Q: What does r2SCAN meta-GGA give for MoCrIr2 in Pmm2, #25?
A: The volume dependence of the magnetic moment, ∂ln m/∂ln V is 1.70 and the inverse volume compressibility is 280 GPa.

Task: estimate the r2SCAN+U result for Mg2NiIrO6 in P2_1/c, #14.
Answer: volume dependence of the magnetic moment, ∂ln m/∂ln V 0.53 and inverse volume compressibility 160 GPa

Q: What does r2SCAN meta-GGA give for V5Ga3 in I4/mcm, #140?
A: The volume dependence of the magnetic moment, ∂ln m/∂ln V is 3.57 and the inverse volume compressibility is 131 GPa.

Q: What does r2SCAN meta-GGA give for MgCoRuSi in F-43m, #216?
A: The volume dependence of the magnetic moment, ∂ln m/∂ln V is 8.77 and the inverse volume compressibility is 170 GPa.

Task: estimate the r2SCAN meta-GGA result for MoFeRhPt in I-4m2, #119.
Answer: volume dependence of the magnetic moment, ∂ln m/∂ln V 1.16 and inverse volume compressibility 250 GPa

Task: estimate the r2SCAN meta-GGA result for NiRh4Ge2 in R-3m, #166.
Answer: volume dependence of the magnetic moment, ∂ln m/∂ln V 1.95 and inverse volume compressibility 207 GPa

Q: What does r2SCAN meta-GGA give for Ti3Ag2In3 in Immm, #71?
A: The volume dependence of the magnetic moment, ∂ln m/∂ln V is 3.20 and the inverse volume compressibility is 98.8 GPa.

Task: estimate the r2SCAN meta-GGA result for MoCrRh2 in I4/mmm, #139.
Answer: volume dependence of the magnetic moment, ∂ln m/∂ln V 2.69 and inverse volume compressibility 225 GPa

Q: What does r2SCAN meta-GGA give for LaFe2Al3 in Cmcm?
A: The volume dependence of the magnetic moment, ∂ln m/∂ln V is 1.27 and the inverse volume compressibility is 78.2 GPa.

Q: What does r2SCAN+U give for LuFe2O4 in C2/m?
A: The volume dependence of the magnetic moment, ∂ln m/∂ln V is 0.07 and the inverse volume compressibility is 167 GPa.
Measurements on it find a bulk modulus of 132 GPa (M1 monoclinic C2/m, powder, 298 K, B0' fixed at 4, synchrotron XRD).

Q: What does r2SCAN meta-GGA give for ZrMnRuRh in F-43m, #216?
A: The volume dependence of the magnetic moment, ∂ln m/∂ln V is 0.37 and the inverse volume compressibility is 183 GPa.

Task: estimate the r2SCAN meta-GGA result for Y8Al in I4/mmm.
Answer: volume dependence of the magnetic moment, ∂ln m/∂ln V 1.50 and inverse volume compressibility 40.6 GPa